Calculated properties

MACE-MPA-0 (machine-learned potential) run on BInNP (space group Pmc2₁) finished: bulk elastic modulus = 89 GPa
PBEsol run on In₂S₅Te (space group P1) finished: bulk elastic modulus = 19 GPa
PBEsol run on Al₃GeLa (space group I4mm) finished: bulk elastic modulus = 76 GPa
PBEsol run on Ag₂BaCaP₂ (space group P3̄m1) finished: bulk elastic modulus = 65 GPa
MACE-MPA-0 (machine-learned potential) run on InOSc₃ (space group Pm3̄m) finished: bulk elastic modulus = 93 GPa
MACE-MPA-0 (machine-learned potential) run on CMoN₄Nb₄ (space group P3m1) finished: bulk elastic modulus = 364 GPa
PET-MAD-S 1.6 (machine-learned potential) run on FrI₄K₃ (space group Cmmm) finished: bulk elastic modulus = 10 GPa
MACE-MPA-0 (machine-learned potential) run on Au₂InSn₃ (space group P4̄m2) finished: bulk elastic modulus = 65 GPa
PBEsol run on BiCa₄ISe₂ (space group I4/mmm) finished: bulk elastic modulus = 40 GPa
PBEsol run on GaY₂ (space group I4/mmm) finished: bulk elastic modulus = 58 GPa
PBEsol run on SnGe3C2 (space group Cm) finished: bulk elastic modulus = 93 GPa
MACE-MPA-0 (machine-learned potential) run on CuZn2WAs4 (space group I-42m) finished: bulk elastic modulus = 66 GPa
HSE06 run on AlCa₂Pd₃ (space group R3̄m) finished: bulk elastic modulus = 86 GPa
PBEsol run on BaPbF4 (space group P4/mmm) finished: bulk elastic modulus = 70 GPa
PBEsol run on B₂BrCa₄ClO₆ (space group P3m1) finished: bulk elastic modulus = 65 GPa
MACE-MPA-0 (machine-learned potential) run on Sr2Pb4Te5S (space group C2/m) finished: bulk elastic modulus = 37 GPa
PET-MAD-S 1.6 (machine-learned potential) run on Ga₄GeSb₂Te (space group I4̄2m) finished: bulk elastic modulus = 50 GPa
PBEsol run on In2SSe2 (space group Imm2) finished: bulk elastic modulus = 24 GPa
BEEF-vdW run on LuNaTe₂ (space group P3̄m1) finished: bulk elastic modulus = 31 GPa
optB86b-vdW run on PtS₂Se₂Sn (space group P6̄m2) finished: bulk elastic modulus = 49 GPa
PET-OMAD-S (machine-learned potential) run on BeRuTi2 (space group P4/mmm) finished: bulk elastic modulus = 161 GPa
PET-OMat-S (machine-learned potential) run on MoSi₈VW₂ (space group Cmmm) finished: bulk elastic modulus = 201 GPa
PBEsol run on AuCoP (space group F4̄3m) finished: bulk elastic modulus = 162 GPa
PBEsol run on Cu₃S₃SeV (space group R3m) finished: bulk elastic modulus = 48 GPa